Calculated properties

formula & space group & case & method & surface energy γ [J/m²] \\
\hline
K4AgCl5 & I4 & (100) surface, 19.1 Å film & r2SCAN meta-GGA & 0.20 \\